Compound; Space group; System; Method; Result
TlReO4; P4/nbm; -; r²SCAN; formation energy per atom -1.63 eV per atom
Hf3Ni3Sb4 (hafnium nickel antimonide); I-43d, #220; -; r²SCAN+rVV10; cell volume per atom 18.3 A^3/atom
Sr4ZnTiOs2O12; P-1, #2; -; r²SCAN+U; "density 7.02 g/cm³; ΔE vs. competing phases -10 meV per atom"
FeNiPt2; P4/mmm; double counting: fixed, kelvin: 600; PBEsol+DMFT at 600 K with a fixed double counting, paramagnetic; "DMFT bandgap Eg in the PM phase 0.0 eV; maximum persistent local magnetic moment along one axis in the paramagnetic state (DMFT) 2.8 μB; highest DMFT-calculated instantaneous local moment along the quantization axis 2.99 μB"